DFT results

compound; symmetry; system; method; remark; nearest-neighbor Co-Te distance (charge state -1) [Å]; magnitude of the Co displacement from its lattice site for defect charge -1 [Å]
BiSbTe3; #10; substitutional Co impurity at the Sb site (CoSb), ordered alloy; HSE06; this charge state isn't settled; 2.78; 0.08